First-principles data

copper indium manganese selenide (Cu2InMnSe4) (I-42m), Ga(In) center, 1 in 4 / PBEsol / a 5.633 Å / unit-cell edge length c 11.18 Å / average distance from the dopant site to its 4 nearest neighbors 2.444 Å / relative change in volume per atom -1.362 %
AgCuB2F10 (P4) / SevenNet-l3i5 (machine-learned potential) / formation energy per atom -2.19 eV per atom